Calculated properties

Formula; System; Theory; Hirshfeld partial charge of the reacting N at the TS [e]; Hirshfeld partial charge of the reacting H at the TS [e]; Position of the slab's highest filled level on the vacuum scale following the reaction and release of any volatile product [eV]; Lowest unoccupied eigenvalue of the final-state slab (E_vac = 0, any gas-phase product removed) [eV]; Difference in surface-normal dipole per cell, reacted surface without any gaseous product minus the step's starting surface (positive towards the vacuum) [e Å]
(101)-oriented alpha-cristobalite SiO2 with a silanol number of 4.9 OH/nm2 (all single silanols); "reaction O-Zr(C5H5)(NMe2)2* + NH3 → O-Zr(NH2)(NMe2)2* + CpH (co-reactant's ligand exchange; following O-H* + ZrCp(NMe2)3 → O-Zr(C5H5)(NMe2)2* + HNMe2; the grafted Zr is bonded to one O of the surface), cell area 1.63 nm²"; r2SCAN+rVV10; -0.33; 0.05; -5.29; -1.18; -0.11